Computed values

| compound | symmetry | method | remark | formation enthalpy [eV atom⁻¹] | observed |
|---|---|---|---|---|---|
| intermetallic Ti3In | Pmmn, no. 59 | DFT-PBEsol | - | -0.2 | - |
| Ca2NPSr | P4/mmm, no. 123 | DFT-r2SCAN | - | -1.1 | - |
| Cu4Si | Cmmm | DFT-HSE06 | - | 0.1 | - |
| silver copper tin sulfide Ag2CuSnS4 | I-4, no. 82 | DFT-PBEsol | - | -0.3 | - |
| Li2TeBr6 | P-31m | SCAN | doubtful: it includes the strain energy of another functional's geometry | -1.2 | - |
| KNaMg2As2 | P4mm | MACE-MPA-0 (machine-learned potential) | - | -0.6 | - |
| Sn3TeS2Se3 | P3m1 | r2SCAN+rVV10 | - | -0.4 | - |
| Cu3YAl2O6 | C2/m | DFT-HSE06 | - | -2.3 | - |
| Hf2C | P-3m1 | DFT-HSE06 | - | -0.7 | - |
| intermetallic MgZr2Al | I4/mmm, no. 139 | rev-vdW-DF2 | - | -0.2 | - |
| intermetallic HfNi6Ga | P4/mmm, no. 123 | DFT-PBEsol | - | -0.4 | - |
| magnesium mercury sulfide MgHgS2 | Pmn21, no. 31 | PET-OMAD-S (machine-learned potential) | - | -0.8 | - |
| Hg2MgS3TeZn | Cm, no. 8 | DFT-r2SCAN | - | -0.7 | - |
| hafnium zirconium platinum telluride HfZrPtTe6 | Cm, no. 8 | DFT (LDA) | doubtful: it includes the strain energy of another functional's geometry | -0.6 | - |
| NbRuSi | P-6m2 | RPA@r2SCAN | - | -0.5 | - |
| hafnium tin niobium selenide Hf2SnNbSe8 | P3m1, no. 156 | rVV10 | - | -0.9 | - |
| Al2As3In4NSb2 | Pm, no. 6 | DFT-PBEsol | - | -0.1 | - |
| BaZnGa3 | I-4m2 | DFT-PBEsol | - | -0.4 | - |
| zirconium zinc antimonide ZrZnSb2 | Amm2, no. 38 | DFT (LDA) | doubtful: it includes the strain energy of another functional's geometry | -0.4 | - |
| intermetallic CrCu3 | Fm-3m, no. 225 | DFT-PBEsol | not the ground state | 0.3 | - |
| indium gallium selenide InGaSe2 | C2/c, no. 15 | GAM | - | -0.4 | - |
| intermetallic Ba2InSn3 | Cm, no. 8 | rev-vdW-DF2 | doubtful: it includes the strain energy of another functional's geometry | -0.6 | - |
| marcasite-type OsP2 | Pnnm, no. 58 | DFT (LDA) | doubtful: it includes the strain energy of another functional's geometry | -0.6 | formation enthalpy -31.5 kcal/mol (298 K) |
| Al3Ga2PSb4 | R3m, no. 160 | WC | doubtful: it includes the strain energy of another functional's geometry | -0.2 | - |
| Hf2TiSiC4 | P3m1 | DFT-r2SCAN | - | -0.3 | - |
| InSi | Amm2, no. 38 | r2SCAN-L | doubtful: it includes the strain energy of another functional's geometry | 0.4 | - |
| As2BaHfO8 | P-3, no. 147 | DFT-r2SCAN | - | -2.5 | - |
| Be4S2Se3Zn | Imm2, no. 44 | r2SCAN+D4 | doubtful: it includes the strain energy of another functional's geometry | -1.0 | - |
| BaCd3O4 | Cmmm | DFT (LDA) | doubtful: it includes the strain energy of another functional's geometry | -1.5 | - |
| intermetallic Mg3Sc2 | R-3m, no. 166 | TM | - | 0.0 | - |
| Fe2Li3Nb3OsSn3 | Imm2, no. 44 | LAK | - | -0.1 | - |
| cesium lithium zinc selenide CsLiZnSe2 | I-4m2, no. 119 | DFT-r2SCAN | - | -1.3 | - |